DFT results

AcCuSO6 in P312 / PBEsol+SOC / max. atomic spin moment m_s 0.827 μB / largest magnitude of the atomic orbital moment μ_L 0.072 μB
ordered Hg0.5Zn0.5Se0.75S0.25 in C2 / r²SCAN+D3(BJ)-ATM / V/N 24.7 Å3/atom
Ca2MnO3 in Immm / HSEsol / max. atomic spin moment m_s 2.844 μB
intermetallic Ti6Nb2MoNi3 in Cmmm / r²SCAN+rVV10 / density of states within about 0.4 eV of the Fermi energy 1.018 states/eV per atom / mixing energy relative to Ti2NbNi and Ti2MoNi in the P4/mmm structure 10.41 meV atom⁻¹
NbVF6 (niobium vanadium fluoride) in I4/mmm / HSE / enthalpy of formation -3.23 eV/atom
AlCuHg2S2Se2 in Fmm2 / HISS / harmonic average of the effective mass of holes over crystal directions 0.330 m_e / mixing energy relative to CuHg2AlS4 and CuHg2AlSe4 in the I-42m structure 7.827 meV atom⁻¹
HfZr2Cu in P4/mmm / LDA / V/N 18.7 Å3/atom
Na7NbO6 (sodium niobium oxide) in R3 / r²SCAN+D3(BJ)-ATM / V/N 12.8 Å3/atom
W3RuN4 (tungsten ruthenium nitride) in P-3m1 / GGA-PBEsol / calculated bandgap energy 0.00 eV
C5CuFeN6O in I4mm, +1.2% biaxial strain in the (001) plane / HSE / net magnetic moment μ 0.07 μB/atom
AgSe2O5 in C2/c / r²SCAN+D4 / V/N 15.1 Å3/atom
FH2K2Na in Cm, -1.2% biaxial strain in the (001) plane / HSE / calculated bandgap energy 4.46 eV
In4NP3 in R3m, +2% biaxial strain in the (0001) plane / r²SCAN / V/N 23.7 Å3/atom
ordered Ga0.5Al0.5BN2 in Amm2 / PET-OMAD-S (machine-learned potential) / enthalpy of formation -0.88 eV/atom
ordered HfS1.5Se0.5 in C2/m / PET-MAD-S 1.6+D3(BJ) (machine-learned potential) / min. optical phonon freq. at Γ (imag. as negative) 43.26 1/cm
BrClH2K4 in P2/m, at 8 GPa / r²SCAN / min. optical phonon freq. at Γ (imag. as negative) 37.28 1/cm / average ε_∞ 2.741 / direction-averaged n(0) 1.656
NaInSe2 (sodium indium selenide) in P-3m1, -3% biaxial strain in the (0001) plane / GGA-PBEsol / energy difference ΔE with respect to the unstrained lattice 15.54 meV atom⁻¹ / average in-plane stress (tensile positive) -3.641 GPa
ZnCoB (zinc cobalt boride) in P4/nmm / r²SCAN / theoretical density 7.361 g cm⁻³ / average nearest-neighbor distance 2.084 Å / unit cell dimension a 3.437 Å / lattice parameter c 5.161 Å / average Zn-site bond length (14 nearest neighbors) 2.632 Å
NbMo2 in Cmcm, at 2 GPa / r²SCAN / V/N 16.2 Å3/atom
ordered Mo0.25W0.75 in Immm, on the lattice of TaW3 / OFR2 / density of states within about 0.2 eV of the Fermi energy 0.482 states/eV per atom / average v_F 7.095 10⁵ m/s
CuInSSe in I2_12_12_1 / PET-MAD-S 1.6 (machine-learned potential) / enthalpy of formation -0.60 eV/atom
In4N3Te in Pm-3m / GGA-PBEsol (remark: doubtful: the cell and its end members may not have kept one structure) / mixing energy relative to InTe and InN in the Fm-3m structure 767.4 meV atom⁻¹
Co2PtPdSi2 (cobalt platinum palladium silicide) in P4mm, +0.75% uniaxial strain along [110] / r²SCAN / density of states within about 0.2 eV of the Fermi energy 0.687 states/eV per atom / energy difference ΔE with respect to the unstrained lattice 0.459 meV atom⁻¹ / applied uniaxial stress (σ > 0 for tension) 1.730 GPa
H2O6P2Zr in P-3m1 / r²SCANh / calculated bandgap energy 5.90 eV
ThCr2Si2-type Ir2Si2Sm / GGA-PBEsol / min. optical phonon freq. at Γ (imag. as negative) 113.2 1/cm
intermetallic CoAl2 in P4/mmm / LDA / enthalpy of formation -0.49 eV/atom
intermetallic Sr2BaCd in P4mm / HSE / min. optical phonon freq. at Γ (imag. as negative) 50.99 1/cm
Se2TaTe2W in P3m1 / r²SCAN+rVV10 / enthalpy of formation -0.47 eV/atom
CsF6NaSe in P312, -1% biaxial strain in the (0001) plane / HSE / calculated direct gap E_g,dir 5.892 eV
KCdYF6 in P312 / GGA-PBEsol / min. optical phonon freq. at Γ (imag. as negative) 58.87 1/cm / average ε_∞ 2.087 / direction-averaged n(0) 1.444 / birefringence (n_e − n_o) -0.079
CoPd2Si6 (cobalt palladium silicide) in P-3m1, on the lattice of CoNi2Si6 / SCAN / density of states within about 0.2 eV of the Fermi energy 0.133 states/eV per atom
L12 Ni3Sn in Pm-3m / LDA+SOC / density of states within about 0.2 eV of the Fermi energy 0.691 states/eV per atom